compound; symmetry; case; method; result
ZrRhPtIn; I-4m2; -; DFT (r2SCAN); "mean density of states in a window of roughly ±0.2 eV centred on E_F 0.302 states/eV per atom; Fermi-surface average of v_F 2.920 10⁵ m/s; direction-averaged Drude plasma frequency 2.109 eV; c-axis Drude plasma frequency 2.650 eV; mean ρ_0 × λ over crystal directions 49.33 10⁻¹⁶ Ω m²; ρ × λ parallel to the c axis 35.24 10⁻¹⁶ Ω m²"
hexagonal Ca2PdAuP2 (calcium palladium gold phosphide); P-6m2, No. 187; -; DFT (r2SCAN); "mean density of states in a window of roughly ±0.2 eV centred on E_F 0.189 states/eV per atom; direction-averaged Drude plasma frequency 4.108 eV; ω_p (basal plane) 5.029 eV; mean ρ_0 × λ over crystal directions 26.02 10⁻¹⁶ Ω m²; basal-plane ρλ 17.36 10⁻¹⁶ Ω m²"
orthorhombic Ga2AlPN2; Imm2, No. 44; -; OFR2; mean density of states in a window of roughly ±0.2 eV centred on E_F 0.043 states/eV per atom
hexagonal ScIr2Al3 intermetallic; P6/mmm, No. 191; -; DFT-LDA; mean density of states in a window of roughly ±0.2 eV centred on E_F 0.619 states/eV per atom
Mo2CuRh; I4/mmm; on the lattice of Mo2IrRh; r2SCAN+rVV10; "mean density of states in a window of roughly ±0.2 eV centred on E_F 1.210 states/eV per atom; Fermi-surface average of v_F 2.998 10⁵ m/s"
hexagonal AlB2 (aluminum boride); P6/mmm, No. 191; +2.4% uniaxial strain along [11-20], other dimensions held; DFT (PBEsol); "mean density of states in a window of roughly ±0.2 eV centred on E_F 0.124 states/eV per atom; E_strain 8.464 meV/atom; longitudinal stress in uniaxial tension (+) or compression (−) 12.79 GPa"
hexagonal TiAl2 intermetallic; P6222, No. 180; -; HISS; mean density of states in a window of roughly ±0.2 eV centred on E_F 0.569 states/eV per atom
Nb4WMo; P-3m1; -; optB86b-vdW; mean density of states in a window of roughly ±0.2 eV centred on E_F 0.947 states/eV per atom
Hf2MoN; Immm; -; optB86b-vdW; "mean density of states in a window of roughly ±0.2 eV centred on E_F 0.667 states/eV per atom; Fermi-surface average of v_F 2.973 10⁵ m/s"
orthorhombic RuPdAlGa intermetallic; Pmmm, No. 47; on the lattice of RuPdZnGa; TPSS; "mean density of states in a window of roughly ±0.2 eV centred on E_F 0.295 states/eV per atom; Fermi-surface average of v_F 5.481 10⁵ m/s"
V3Al; P4/mmm; -2.4% biaxial strain in the (100) plane; r2SCAN-L; "mean density of states in a window of roughly ±0.2 eV centred on E_F 0.846 states/eV per atom; Fermi-surface average of v_F 2.460 10⁵ m/s; E_strain 13.05 meV/atom; direction-averaged in-plane stress σ_ip (positive for tension) -5.947 GPa"
orthorhombic ScPdAg intermetallic; Cmcm, No. 63; -; BLYP; mean density of states in a window of roughly ±0.2 eV centred on E_F 0.532 states/eV per atom
cubic Mo3Rh intermetallic; Fm-3m, No. 225; -; HISS; "mean density of states in a window of roughly ±0.2 eV centred on E_F 1.469 states/eV per atom; Fermi-surface average of v_F 3.184 10⁵ m/s"
WRh; Pmma; -; DFT (PBEsol); "mean density of states in a window of roughly ±0.2 eV centred on E_F 0.726 states/eV per atom; Fermi-surface average of v_F 5.070 10⁵ m/s; G_VRH 163.0 GPa; Hill-averaged Young's modulus 418.1 GPa; direction-averaged Drude plasma frequency 6.788 eV; mean ρ_0 × λ over crystal directions 6.696 10⁻¹⁶ Ω m²"
tetragonal ZrTa5Pt2 intermetallic; P-4m2, No. 115; on the lattice of TiTa5Pt2; DFT (r2SCAN); mean density of states in a window of roughly ±0.2 eV centred on E_F 0.652 states/eV per atom
B19 MoIr; Pmma; -3% uniaxial strain along [001], other dimensions held; r2SCAN+SOC; "mean density of states in a window of roughly ±0.2 eV centred on E_F 0.624 states/eV per atom; Fermi-surface average of v_F 5.843 10⁵ m/s; E_strain 26.20 meV/atom; longitudinal stress in uniaxial tension (+) or compression (−) -19.64 GPa"
cubic TiRuAl2 intermetallic; Fm-3m, No. 225; on the lattice of TiAgAl2; hybrid DFT (HSE06); "mean density of states in a window of roughly ±0.2 eV centred on E_F 0.846 states/eV per atom; spin polarization near the Fermi level 79.00 %; largest local magnetic moment (spin contribution) 0.444 Bohr magnetons"
tetragonal V4PtZn intermetallic; P4/mmm, No. 123; -; hybrid DFT (HSE06); "mean density of states in a window of roughly ±0.2 eV centred on E_F 0.630 states/eV per atom; elastic modulus C11 448.8 GPa; elastic modulus C12 73.50 GPa; elastic modulus C13 109.4 GPa; elastic modulus C33 325.6 GPa; elastic modulus C44 68.03 GPa"
orthorhombic LaIrPt intermetallic; Imma, No. 74; on the lattice of LaIrNi; DFT (r2SCAN); "mean density of states in a window of roughly ±0.2 eV centred on E_F 0.585 states/eV per atom; direction-averaged Drude plasma frequency 3.989 eV; mean ρ_0 × λ over crystal directions 14.09 10⁻¹⁶ Ω m²"
NbCu5; Cmmm; -; DFT (PBEsol); mean density of states in a window of roughly ±0.2 eV centred on E_F 0.399 states/eV per atom
trigonal NbWSSe3; P3m1, No. 156; -1.6% biaxial strain in the (0001) plane; DFT-LDA; mean density of states in a window of roughly ±0.2 eV centred on E_F 0.501 states/eV per atom
tetragonal Pb4CGe3; P-4m2, No. 115; -1.5% biaxial strain in the (001) plane; DFT (PBEsol); "mean density of states in a window of roughly ±0.2 eV centred on E_F 0.241 states/eV per atom; E_strain 2.175 meV/atom; direction-averaged in-plane stress σ_ip (positive for tension) -0.867 GPa"
tetragonal Y2SiSe; P4/mmm, No. 123; -; DFT (r2SCAN); "mean density of states in a window of roughly ±0.2 eV centred on E_F 0.180 states/eV per atom; Fermi-surface average of v_F 5.687 10⁵ m/s"
monoclinic VCr2 intermetallic; C2/m, No. 12; -; r2SCAN+rVV10; mean density of states in a window of roughly ±0.2 eV centred on E_F 0.561 states/eV per atom